Ru on Ni's site in Ni2Al3 in P-3m1 was studied in RPBE (remark: not checked against measurements), where its formation energy relative to that of Ru's most stable site (extreme Ni-rich limit, where a native defect costs no energy) equals 0.65 eV, its formation energy relative to that of Ru's most stable site (extreme Al-rich limit, where a native defect costs no energy) equals 0.00 eV and its formation energy relative to that of Ru's most stable site (chemical potentials midway between their two extremes) equals 0.20 eV.
Within r2SCAN, Ru at the Al position (Ru(Al)) in ZrAl3 in No. 139 (Al on 4c sites, Al3Zr prototype (D0_23)) (remark: not checked against measurements) is found to have a formation energy relative to that of Ru's most stable site (extreme Al-rich limit, where a native defect costs no energy) of 1.74 eV, a formation energy relative to that of Ru's most stable site (extreme Zr-rich limit, where a native defect costs no energy) of 0.02 eV and a formation energy relative to that of Ru's most stable site (chemical potentials midway between their two extremes) of 0.02 eV.